r2SCAN predicts that FeNa4O3 (space group #9) has a largest atom-resolved magnetic moment of 3.16 μ_B, a saturation magnetization of 0.00 T and a ferromagnetic stabilization energy relative to the lowest competing magnetic order of -19 meV per magnetic atom.
HSE06 gives Ba2HfSnO6 (space group P4/mmm) a theoretical smallest valence-to-conduction band separation at the same k-point of 4.32 eV and a crystallographic density D_x of 7.76 g/cm3.
HSE06 gives La4O4Te3Br4 (space group P2) a theoretical band gap of 2.16 eV.
r2SCAN gives Li2Mn3S4 (space group #121) a crystallographic density D_x of 2.81 g/cm3, an energy relative to competing phases of 23 meV/atom and a cohesive energy of the solid of 3.97 eV/atom.
r²SCAN+rVV10 predicts that Ba2CuO4 (space group #139) has a theoretical band gap of 0.00 eV.
In the lab, MoOCl4 (phase not stated) shows a formation enthalpy of -153 kcal/mol (298 K). r²SCAN+rVV10 gives MoOCl4 (molybdenum(VI) tetrachloride oxide) (space group #79) a ΔE_f of -1.32 eV/atom.
r²SCAN+U gives O6Sr2TiV (space group #127) a magnetization M of 0.00 μB/atom.
PBE predicts that As3Be2KTh (space group #107) has a ΔE_f of -0.56 eV/atom.
r²SCAN+rVV10 gives F16K15 (space group #87) (no spin) a theoretical band gap of 1.86 eV.
r²SCAN+U+rVV10 gives Li13Cr5O18 (space group Cm) a crystallographic density D_x of 2.86 g/cm3 and an energy relative to competing phases of 32 meV/atom.
r2SCAN gives ScTa3C4 (space group Pm-3m) an atomic volume of 11.3 Å³ per atom.
r²SCAN+rVV10 gives Cu3O4Tl (space group #225) a theoretical band gap of 0.00 eV.
PBE predicts that AlCu2Sr (space group #166) has a magnetization M of 0.00 μB/atom.
r²SCAN+U predicts that Cl6Mn2V (space group #162) has a ΔE_f of -1.58 eV/atom.
the filling of voids (a learned potential's choice of filling) gives NiInF6 (space group P312) (element: Li) an inserted Li per f.u. of 1.
r²SCAN+rVV10 predicts that RbRuCl6 (space group R-3) has an atomic volume of 25.5 Å³ per atom.
r2SCAN gives Cu2EuKTe4 (space group #99) a crystallographic density D_x of 6.23 g/cm3, an energy relative to competing phases of 28 meV/atom, a cohesive energy of the solid of 3.27 eV/atom and a DOS at E_F of 0.49 per eV per atom.
r²SCAN+U predicts that FeLaMoO6 (space group #12) has a magnetization M of 0.00 μB/atom.
r2SCAN gives Zr2NbMo (space group Cmmm) (no spin) a crystallographic density D_x of 7.95 g/cm3, a cohesive energy of the solid of 5.72 eV/atom and a DOS at E_F of 1.31 per eV per atom.
HSE06 gives GeHgS4Zn (space group #82) a ΔE_f of -0.51 eV/atom.
an optimally tuned hybrid (PBE-based) predicts that SrSO4·2H2O (space group #15) has a tuned fraction of short-range exact exchange of 41.6 % and a ⟨r²⟩ − ⟨r⟩² of the Wannier function used for tuning of 3.11 Å².
r2SCAN predicts that La2MgMnO6 (space group #14) has a magnetization M of 0.00 μB/atom.
r²SCAN+D4 gives BiCl6Y (space group #174) a magnetization M of 0.00 μB/atom.
PBE predicts that O2Ti3 (space group #65) has a theoretical band gap of 0.00 eV.